Computed values

monoclinic ZrO₂(1̄11), hydroxylated (4.5 bridging OH per nm²), reaction MoCl5 → MoCl4* + Cl* at a full inhibitor layer of acetic acid (bound by AcOH + OH* → C2H3O2* + H2O; 4.5 per nm²), 10 Pa gas pressure, 1.33 nm² cell by transition-state theory on optB88-vdW//r2SCAN+rVV10 (remark: not checked against measurements; a higher saddle may lie on the way; a surface atom is drawn up, over an unknown barrier; an unconfirmed saddle; other bonds change too; with estimated vibrations) => log10 of the back-reaction rate constant in s⁻¹ at 400 °C 0.2
amorphous Al2O3 with 7.2 OH per nm², reaction O-H* + Mo(PhEt)2 → O-Mo(PhEt)(PhEt·H)* (Mo(PhEt)2 = bis(ethylbenzene)molybdenum) at a full inhibitor layer of (dimethylamino)trimethylsilane (bound by SiMe3(NMe2) + H* → SiC3H9* + C2H7N; 2.7 per nm²), 1.11 nm² cell, gas at 10 Pa by transition-state theory on rev-vdW-DF2//r2SCAN+rVV10 (remark: not checked against measurements; a spectator ligand has slipped on or left its metal; one patch of a glass that a learned potential made; the slab has a lower form; with estimated vibrations) => log10 of the back-reaction rate constant in s⁻¹ at 250 °C 5.6
clean Ru(0001) surface, reaction HfCl4 → HfCl3* + Cl* at a full inhibitor layer of butylamine (bound by BuNH2 → C4H10N* + ½ H2; 2.5 per nm²), 10 Pa gas pressure, 1.57 nm² cell by transition-state theory on rev-vdW-DF2//r2SCAN+rVV10 (remark: not checked against measurements; the inhibitors move aside, over an unknown barrier; with estimated vibrations) => log10 of the back-reaction rate constant in s⁻¹ at 250 °C 9.4, base-10 logarithm of the reactive sticking coefficient, 250 °C -0.7
clean Cu(111) surface, reaction Cu(hfac)2 → Cu(hfac)* + hfac* (Cu(hfac)2 = bis(hexafluoroacetylacetonato)copper), 10 Pa gas pressure, 1.48 nm² cell by transition-state theory on optB88-vdW//r2SCAN+rVV10 (remark: r2SCAN+rVV10 missed its lab check on sticking probabilities; a lower, reacted state exists) => log10 of the back-reaction rate constant in s⁻¹ at 250 °C 10.4
clean W(110) surface, reaction AcOH → OAc* + H* (by O-H scission; AcOH = acetic acid), 10 Pa gas pressure, 1.13 nm² cell by transition-state theory on r2SCAN+rVV10 (remark: this method missed its lab check on sticking probabilities; with estimated vibrations) => log10 of the back-reaction rate constant in s⁻¹ at 250 °C -3.5, base-10 logarithm of the reactive sticking coefficient, 250 °C 0.0
amorphous HfO2 with 6.7 OH per nm², reaction O-H* + Ru(tmm)(CO)3 → O-Ru(CO)3(tmm·H)* (Ru(tmm)(CO)3 = tricarbonyl(trimethylenemethane)ruthenium) at a full inhibitor layer of trimethoxy(propyl)silane (bound by Si(nPr)(OMe)3 + H* → SiC5H13O2* + CH4O; 2.5 per nm²), less one molecule per cell,, 1.19 nm² cell, gas at 10 Pa by transition-state theory on rev-vdW-DF2//r2SCAN+rVV10 (remark: not checked against measurements; one patch of a glass that a learned potential made; other bonds change too; with estimated vibrations) => log10 of the back-reaction rate constant in s⁻¹ at 250 °C -1.5
AlN(0001) with 3/4 ML NH₂ and 1/4 ML NH₃ on the top-layer Al atoms, reaction N-H* + HfI4 → N-HfI3* + HI, 10 Pa gas pressure, 1.00 nm² cell by transition-state theory on rev-vdW-DF2//r2SCAN+rVV10 (remark: this method missed its lab check on sticking probabilities; the adsorbed by-product has given its proton to another atom; the polar slab has an unscreened field) => log10 of the back-reaction rate constant in s⁻¹ at 250 °C 10.3
hydroxylated wurtzite ZnO(0001), with 5.6 bridging OH per nm², reaction O-H* + RuO4 → O-RuO3(OH)*, 1.08 nm² cell, gas at 10 Pa by transition-state theory on r2SCAN+rVV10 (remark: this method missed its lab check on sticking probabilities; a higher saddle may lie on the way; other bonds change too; the path was followed in a higher electronic state; the polar slab has an unscreened field) => log10 of the back-reaction rate constant in s⁻¹ at 250 °C 11.0
pristine (100) surface of TiN, reaction [C4H7O]* + Ru(tmm)(CO)3 → [C4H7O]Ru(tmm)(CO)2* + CO (Ru(tmm)(CO)3 = tricarbonyl(trimethylenemethane)ruthenium) at a full inhibitor layer of butanal (bound by butanal → C4H7O* + ½ H2; 5.6 per nm²), 10 Pa gas pressure, 1.78 nm² cell by transition-state theory on r2SCAN+rVV10 (remark: not checked against measurements; an unconfirmed saddle; with estimated vibrations) => log10 of the back-reaction rate constant in s⁻¹ at 250 °C 9.2, base-10 logarithm of the reactive sticking coefficient, 250 °C -29.9
clean C54-TiSi₂(001), reaction Ru(EtCp)(NC4H4) → C11H12NRu* + H* (by C-H scission; Ru(EtCp)(NC4H4) = (ethylcyclopentadienyl)(pyrrolyl)ruthenium), 10 Pa gas pressure, 1.57 nm² cell by transition-state theory on r2SCAN+rVV10 (remark: this method missed its lab check on sticking probabilities; other bonds change too; the slab has a lower form) => log10 of the back-reaction rate constant in s⁻¹ at 250 °C 9.5
amorphous Si₃N₄ with surface densities of 4.3 NH₂ and 4.3 NH per nm², reaction N-H* + Mo(NtBu)2(NMe2)2 → N-Mo(NtBu)2(NMe2)* + HNMe2 (Mo(NtBu)2(NMe2)2 = bis(tert-butylimido)bis(dimethylamido)molybdenum) at a full inhibitor layer of acetylacetone (enol) (bound by Hacac + NH2* → C5H7O2* + NH3; 3.4 per nm²), less one molecule per cell,, 10 Pa gas pressure, 1.16 nm² cell by transition-state theory on optB88-vdW//r2SCAN+rVV10 (remark: not checked against measurements; from a constrained structure, not a true saddle; its edge-sharing tetrahedra may be unusually reactive; one patch of a glass that a learned potential made; the slab has a lower form; with estimated vibrations) => log10 of the back-reaction rate constant in s⁻¹ at 250 °C 9.6, base-10 logarithm of the reactive sticking coefficient, 250 °C -30.1
Cu₂O(100) surface bearing 5.6 bridging OH groups per nm², representing the native oxide of copper, reaction O-H* + TiCl4 → O-TiCl3* + HCl, 10 Pa gas pressure, 1.43 nm² cell by transition-state theory on optB88-vdW//r2SCAN+rVV10 (remark: r2SCAN+rVV10 missed its lab check on sticking probabilities; other bonds change too; with estimated vibrations) => log10 of the back-reaction rate constant in s⁻¹ at 250 °C 5.2